Simulation summary

| formula | case | functional | remark | result |
|---|---|---|---|---|
| 4H-silicon carbide | Pd replacing Si, 4H polytype, charge -2, spin 1, on the hexagonal site of Si, about C3v symmetry, nucleus: Si with 4 C at 1.83 to 1.90 Å, 3.07 Å from the atom with the most spin, mean of 6 alike | HSE | the ground state is unsure; the isotropic part lacks core polarization | ²⁹Si HFC Axx (principal value of smallest magnitude) 1.48 MHz; intermediate-magnitude principal value of the ²⁹Si hyperfine tensor 2.01 MHz; largest-magnitude principal value of the ²⁹Si hyperfine tensor 2.45 MHz |
| CHC(O)CHCO/Rh(100) adsorption system | - | r2SCAN+rVV10//rev-vdW-DF2 | the same calculation in rev-vdW-DF2 missed its lab check | reaction energy to form it from the gases CH4, H2O and H2 4.71 eV |
| In2O3 (amorphous) | O atom (bonded to 3 In; to 4 In without the defect; 3.14 Å from the defect) at an O vacancy holding two H (charge 0; as two H on metals; the missing O was bonded to 3 In; nearest metals In at 2.2 Å, In at 2.3 Å, In at 2.4 Å, In at 3.2 Å and In at 3.2 Å) | r²SCAN | such values missed their lab check; a learned potential made the glass | C_Q(¹⁷O) 3.14 MHz; asymmetry parameter η of the electric field gradient tensor 0.54 |
| Be-substituted AlAs (F-43m, Al-site dopant fraction 6.25%, dopant concentration 1.4×10²¹ cm⁻³) | host at its undoped r2SCAN lattice constants, with an ordered array of neutral impurities | r²SCAN | not checked against measurements | change in the hole Fermi energy due to spin-orbit coupling (measured down from the valence band edge, rigid-band undoped host, same hole count) 0.087 eV |
| tetragonal STO | Sc replacing Ti complexed with Sc replacing Ti, charge state 0 | r²SCAN | - | QTAIM charge of a single O atom 3.1 Å away from the defect centre -1.30 e; QTAIM charge of a single O atom 3.6 Å away from the defect centre -0.75 e; QTAIM charge of a single O atom 3.7 Å away from the defect centre -1.27 e; O Bader charge (mean of 2 atoms, 4.0 Å from defect centre) -1.31 e; QTAIM charge of a single Ti atom 4.4 Å away from the defect centre 2.22 e; Sr Bader charge (mean of 2 atoms, 4.8 Å from defect centre) 1.62 e |
| the gas-phase dissociation MoO2H(iPr-amd) → MoO2(iPr-amd) + H | iPr-amd: N,N'-diisopropylacetamidinato | ωB97M-V//ωB97X-D3(BJ) | not checked against measurements | bond dissociation energy at 0 K 2.38 eV |
| reaction Si2H6* + F* -> SiH3SiH2* + HF* on silicon-terminated Mo3Si(110) precovered with 14.8 F/nm² | periodic surface cell of 1.35 square nanometres | harmonic transition-state theory on rev-vdW-DF2 | this method missed its lab check on clean surfaces' barriers; the surface itself rearranges; the layer rearranges into a lower form than its reference; it may split as it lands; the layer has a lower arrangement that the search missed; the barrier may be too high, as the path starts above the reactants' lowest state; the layer rearranges into a higher form than its reference, and a lower one may exist; may include a further rebuilding of the surface | log10 of the forward rate constant in s⁻¹ at 200 °C, per site at unit coverages -10.6; log10 of the forward rate constant in s⁻¹ at 300 °C, per site at unit coverages -6.8; log10 of the forward rate constant in s⁻¹ at 400 °C, per site at unit coverages -4.2 |
| SiO2(101) (α-cristobalite, single SiOH: 4.9 nm⁻²) | Cl atom (in Cl3V; bonded to V; accepting an H bond from O; one of 2 alike) of the adsorbed product of the step O-H* + VCl4 → O-VCl3* + HCl, coverage = 0.61/nm2 | r2SCAN+rVV10 | the product may have lower forms | Cl-V bond distance 2.22 Å; H···A distance as acceptor A in O–H···A 2.25 Å; vertical offset Δz from the highest non-H atom of the pre-adsorption surface 1.5 Å |
| free monolayer of h-BN | one impact of a neutral 15 eV Ar atom, incident along the normal, aimed at a point 0.1 Å from the middle of the widest gap between the top atoms, on a line that passes 1.35 Å from N at the top and 1.38 Å from B at the top, slab at 0 K | r2SCAN molecular dynamics | not checked against measurements; one trajectory, not a mean | number of substrate bonds left broken 0.00 |
| HCOOH* → COOH* + H* on acac-precovered Mo(110) (2.3 acac/nm²) | 1.75 nm² cell, acac: acetylacetonate | harmonic transition-state theory on rev-vdW-DF2 | this method missed its lab check on clean surfaces' barriers; the layer has a lower arrangement that the search missed; the saddle is mainly another motion than the bond's breaking | base-10 logarithm of the forward reaction rate constant in s⁻¹ at 200 °C 11.6; base-10 logarithm of the forward reaction rate constant in s⁻¹ at 300 °C 11.9; base-10 logarithm of the forward reaction rate constant in s⁻¹ at 400 °C 12.0; log10 of the site-normalized backward rate constant in s⁻¹ at unit coverages, 300 °C 5.9 |
| (Al, W)-codoped t-HfO2 (P42/nmc) with dopants on 6.25% and 3.12% of cation sites, respectively | zero pressure, one Hf29Al2WO64 SQS | r2SCAN+rVV10 | the tetragonal cell is distorted, and is tetragonal only on average | average Born effective charge of Al 3.22 e; average Born effective charge of Hf 5.17 e; average Born effective charge of W 6.57 e; average Born effective charge of O -2.55 e |
| AlN(0001) with 75% F coverage relative to the top-layer Al sites | C atom (bonded to 3 H and C; C-C 1.47 Å) of intact adsorbed acetylacetone (enol), coverage = 1.00/nm2 | HSE06 ΔSCF on r2SCAN+rVV10 geometries | not checked against measurements; the slab has an unscreened polarization field; a bond of the surface opens | C 1s binding energy shift relative to C bonded to 3 H and C in gas-phase Hacac (1.50 Å from its heavy neighbor) -0.28 eV |
| rutile titanium dioxide | Ga replacing Ti complexed with a missing O atom, charge 0, spin 1/2, about C1 symmetry, nucleus: Ti with 6 O at 1.84 to 2.06 Å, 2.82 Å from the atom with the most spin | HSE | hardly checked against measurements for such a metal; the defect's images may have set the spin's place; much of the isotropic part may be the PAW potential's error; the orbital term is left out, and may be large | smallest-magnitude principal value of the ⁴⁷Ti hyperfine tensor 0.40 MHz; principal titanium-47 hyperfine parameter of intermediate magnitude 2.90 MHz; principal value of A(⁴⁷Ti) with the largest magnitude 5.30 MHz; a_iso^core(⁴⁷Ti) 5.44 MHz |
| reaction Cu(iPr-amd)* + H* → Cu* + HiPr-amd* on Al/Cu-terminated η2-CuAl(001) (axes b < c < a) | HiPr-amd: N,N'-diisopropylacetamidine, iPr-amd: N,N'-diisopropylacetamidinate | RPBE//rev-vdW-DF2 | - | barrier height from the separately adsorbed reactants 1.44 eV |
| surface reaction CH2CO_ads → CH2_ads + CO_ads over Ir(100) | - | harmonic transition-state theory on r2SCAN+rVV10//rev-vdW-DF2 | the same calculation in rev-vdW-DF2 missed its lab check on barriers | base-10 logarithm of the forward reaction rate constant in s⁻¹ at 200 °C 7.9; base-10 logarithm of the forward reaction rate constant in s⁻¹ at 300 °C 9.0; base-10 logarithm of the forward reaction rate constant in s⁻¹ at 400 °C 9.8; log10 of the site-normalized backward rate constant in s⁻¹ at unit coverages, 300 °C 1.2; log10 of the fraction of gas-phase collisions with the surface that lead to reaction at 300 °C 0.0 |
| H3PO4-assisted hydrolysis of the Si–H bond in Si(OH)3-H in aqueous solution | 3 additional explicit H₂O, etchant at 1 mol L⁻¹, associative reaction path | B3LYP-D4/C-PCM | this method missed its lab check | Gibbs free energy rise ΔG (25 °C, between the two barrier-defining points of ωB97M-V) 107.9 kJ mol⁻¹ |